crystal & symmetry & method & work function [eV] \\
\hline
CuZnTe2 (101) surface & I-42d, #122 & r2SCAN+rVV10 & 5.29 \\